Simulation summary

| Compound | Space group | System | Method | Remark | Result |
|---|---|---|---|---|---|
| triclinic C10H10Cl2HgN6O2 | P-1 | - | HSE06+D3(BJ) | doubtful | directional harmonic mean hole mass ⟨1/mh*⟩⁻¹ 2.013 m_e |
| hexagonal SnAt2 | P63mc | - | r2SCAN+rVV10 | - | directional harmonic mean hole mass ⟨1/mh*⟩⁻¹ 0.470 m_e |
| monoclinic CsRbAgAs | P21/m | fixed CsRbAgSb cell | DFT (PBEsol) | - | directional harmonic mean hole mass ⟨1/mh*⟩⁻¹ 1.746 m_e |
| orthorhombic MoS3 | Pnma | - | r2SCAN+rVV10 | - | directional harmonic mean hole mass ⟨1/mh*⟩⁻¹ 1.116 m_e |
| monoclinic SbAs3Te6 | P21/m | (001) biaxial strain, ε = +1.2% | r2SCAN meta-GGA | - | directional harmonic mean hole mass ⟨1/mh*⟩⁻¹ 0.381 m_e; strain energy 1.127 meV atom⁻¹; mean biaxial stress (tension positive) 0.446 GPa |
| triclinic C6H10INO2 | P-1 | at 8 gigapascals | r2SCAN+rVV10 | - | directional harmonic mean hole mass ⟨1/mh*⟩⁻¹ 1.924 m_e |
| Cl | Pbca | - | HSE06+D3(BJ) | - | directional harmonic mean hole mass ⟨1/mh*⟩⁻¹ 1.905 m_e |
| rhombohedral BiFeO3 | R3c | under +1.8% shear between [1-100] and [11-20] | HSE06 hybrid DFT | doubtful | directional harmonic mean hole mass ⟨1/mh*⟩⁻¹ 1.737 m_e |
| tetragonal KAlSiO4 | I-4 | biaxially strained by -1.5% in the (001) plane, cell otherwise fixed | optB88-vdW | - | directional harmonic mean hole mass ⟨1/mh*⟩⁻¹ 2.447 m_e |
| tetragonal Cd2GeSiN4 | I-42m | - | r2SCAN meta-GGA | - | directional harmonic mean hole mass ⟨1/mh*⟩⁻¹ 1.446 m_e |
| N | P63/mmc | at 1.5 GPa | DFT-LDA | doubtful | directional harmonic mean hole mass ⟨1/mh*⟩⁻¹ 2.287 m_e |
| triclinic C6H9N5Pd | P-1 | - | rVV10 | doubtful | directional harmonic mean hole mass ⟨1/mh*⟩⁻¹ 4.164 m_e |